{"compound": "Ag2LiPSe4", "space_group": "I-42m", "method": "r²SCAN", "median energy of the optical transitions [eV]": 4.665, "energy of mixing from Li3PSe4 and Ag3PSe4 in the I-42m structure [meV/atom]": 4.891}
{"compound": "Ag2SiS3", "space_group": "Cmc21", "method": "evGW0@r2SCAN", "median energy of the optical transitions [eV]": 6.975}
{"compound": "K3AgH4", "space_group": "Imm2", "method": "HSE06+BSE", "median energy of the optical transitions [eV]": 3.939}
{"compound": "Ag2SrGeS4", "space_group": "I222", "method": "r²SCAN", "median energy of the optical transitions [eV]": 5.886}
{"compound": "Cu2SiSeTe2", "space_group": "Cmc21", "method": "PBEsol", "median energy of the optical transitions [eV]": 2.684}
{"compound": "TiCd2O4", "space_group": "P4322", "method": "HSE06", "median energy of the optical transitions [eV]": 7.699}
{"compound": "Hg3ZnCd2S3Se3", "space_group": "Cm", "method": "SOGGA11-X", "median energy of the optical transitions [eV]": 7.549}
{"compound": "ZnCaSrS3", "space_group": "Cmcm", "method": "HSE06", "median energy of the optical transitions [eV]": 7.322}
{"compound": "Na2LaTcN4", "space_group": "C2", "method": "r²SCAN", "median energy of the optical transitions [eV]": 4.715}
{"compound": "beta-cristobalite-type GeO2", "space_group": "I-42d", "method": "r²SCAN", "median energy of the optical transitions [eV]": 10.94}
{"compound": "ordered Zn0.75Cd0.25Se", "space_group": "Amm2", "method": "PBEsol", "median energy of the optical transitions [eV]": 4.924, "energy of mixing from ZnSe and CdSe in the P42/mnm structure [meV/atom]": 13.09}
{"compound": "AgScO2", "space_group": "C2/m", "method": "r²SCAN", "median energy of the optical transitions [eV]": 5.976}
{"compound": "Zn4HgSTe4", "space_group": "F222", "method": "optPBE-vdW", "median energy of the optical transitions [eV]": 3.482}
{"compound": "silver tetracyanoborate", "space_group": "P-43m", "method": "r²SCAN", "median energy of the optical transitions [eV]": 8.193}
{"compound": "BeCd5S3Te3", "space_group": "Cm", "method": "r²SCAN", "median energy of the optical transitions [eV]": 5.163}
{"compound": "MoCa2O5", "space_group": "I4mm", "method": "r2SCAN+rVV10", "median energy of the optical transitions [eV]": 7.746}
{"compound": "Sn2HfS6", "space_group": "C2/m", "method": "TM", "median energy of the optical transitions [eV]": 5.304}
{"compound": "Al2Ga3YN6", "space_group": "P2", "method": "RS-DDH", "median energy of the optical transitions [eV]": 8.434}
{"compound": "Zn2Ca2PbSrS6", "space_group": "Amm2", "method": "B3PW91", "median energy of the optical transitions [eV]": 6.817}
{"compound": "FeIn3", "space_group": "P42/mnm", "method": "PBEsol", "median energy of the optical transitions [eV]": 2.029}
{"compound": "TiAg2K2S4", "space_group": "P1", "method": "r²SCAN", "median energy of the optical transitions [eV]": 4.818}
{"compound": "Cr2InSc3O12", "space_group": "Amm2", "method": "r²SCAN", "median energy of the optical transitions [eV]": 5.772, "energy of mixing from In2CrO6 and Sc2CrO6 in the I-42m structure [meV/atom]": 8.421}
{"compound": "ordered Hf0.25Zr0.75O2", "space_group": "Pm", "method": "r2SCANh", "median energy of the optical transitions [eV]": 9.507}
{"compound": "magnesium zirconium trioxide", "space_group": "R3c", "method": "PBEsol", "median energy of the optical transitions [eV]": 8.478}